{"formula": "SnVF5", "sg": "Immm", "xc": "DFT-HSE06", "computed band gap [eV]": 3.42}
{"formula": "Pa2SeCl8", "sg": "C2/m", "xc": "DFT-HSE06", "computed band gap [eV]": 2.65}
{"formula": "cobalt dioxide", "sg": "#60", "xc": "DFT-HSE06", "computed band gap [eV]": 0.38}
{"formula": "Pa2O3Br4", "sg": "#12", "xc": "r2SCAN+rVV10", "computed band gap [eV]": 2.09}
{"formula": "TlBeCl3", "sg": "C2/m", "xc": "DFT-HSE06", "computed band gap [eV]": 4.93}
{"formula": "Mg8Au2In", "sg": "#44", "xc": "DFT-r2SCAN", "computed band gap [eV]": 0.00}
{"formula": "RbZnBr3", "sg": "#36", "xc": "DFT-HSE06", "computed band gap [eV]": 4.81}
{"formula": "Ta2ZnGa2Al3", "sg": "#115", "xc": "DFT-r2SCAN", "computed band gap [eV]": 0.00}
{"formula": "AgCuF3", "sg": "#15", "xc": "DFT-HSE06", "computed band gap [eV]": 3.86}
{"formula": "K4MnO4", "sg": "#2", "xc": "DFT-HSE06", "computed band gap [eV]": 2.43}
{"formula": "Mg5MnSe6", "sg": "C2/m", "xc": "DFT-HSE06", "computed band gap [eV]": 2.52}
{"formula": "CeMg2H7", "sg": "#92", "xc": "DFT-HSE06", "computed band gap [eV]": 3.08}
{"formula": "RbNF6", "sg": "#148", "xc": "DFT-HSE06", "computed band gap [eV]": 4.62}
{"formula": "CrMo2Te4Se2", "sg": "#160", "xc": "DFT-HSE06", "computed band gap [eV]": 0.00}
{"formula": "FrCaBiCl6", "sg": "#149", "xc": "DFT-HSE06", "computed band gap [eV]": 5.10}
{"formula": "Ba5As9", "sg": "Fdd2", "xc": "DFT-HSE06", "computed band gap [eV]": 0.00}
{"formula": "SbH3C2O4F6", "sg": "Cc", "xc": "DFT-HSE06", "computed band gap [eV]": 5.27}
{"formula": "Cs2CaGeCl6", "sg": "Fm-3m", "xc": "DFT-HSE06", "computed band gap [eV]": 4.71}
{"formula": "LaMg2Ir", "sg": "#63", "xc": "DFT-r2SCAN", "computed band gap [eV]": 0.00}
{"formula": "TaNbTe4", "sg": "P1", "xc": "DFT-HSE06", "computed band gap [eV]": 0.00}
{"formula": "Mn2Ga2Se5", "sg": "#164", "xc": "DFT-HSE06", "computed band gap [eV]": 0.73}
{"formula": "NaVS2F2", "sg": "#11", "xc": "DFT-HSE06", "computed band gap [eV]": 0.00}
{"formula": "LuCuW2O8", "sg": "P2/c", "xc": "DFT-HSE06", "computed band gap [eV]": 2.07}
{"formula": "neptunium sesquisulfide", "sg": "#62", "xc": "DFT-HSE06", "computed band gap [eV]": 0.39}
{"formula": "SiCl2", "sg": "Pnma", "xc": "DFT-HSE06", "computed band gap [eV]": 2.77}
{"formula": "NiCo2Se6", "sg": "#12", "xc": "r2SCAN+rVV10", "computed band gap [eV]": 0.00}
{"formula": "KLiZnS2", "sg": "I-4m2", "xc": "DFT-HSE06", "computed band gap [eV]": 3.67}
{"formula": "SrTaO3", "sg": "Imma", "xc": "DFT-HSE06", "computed band gap [eV]": 0.00}
{"formula": "Ba2Ag4Sb3As", "sg": "#115", "xc": "r2SCAN+rVV10", "computed band gap [eV]": 0.00}
{"formula": "BaSnSi3O9", "sg": "P-6c2", "xc": "GW (G₀W₀@r2SCAN)", "computed band gap [eV]": 7.14}
{"formula": "RbCrGe2Cl8", "sg": "P-3", "xc": "r2SCAN+U+rVV10", "computed band gap [eV]": 2.18}
{"formula": "CaMgHgPb", "sg": "F-43m", "xc": "DFT-HSE06", "computed band gap [eV]": 0.00}